formula  case  functional  remark  harmonic frequency [cm⁻¹]
α-cristobalite SiO2(101) with 4.9 single silanols per nm²  band of the torsion of OH bonded to Si (one mode per cell) at the reacting site before the step O-HfCl3* + tBuOH → O-HfCl2(OtBu)* + HCl (earlier: HfCl4 binds at O-H and loses Cl as HCl), 1.6 nm² cell  rev-vdW-DF2  such values missed their lab check in r2SCAN+rVV10  501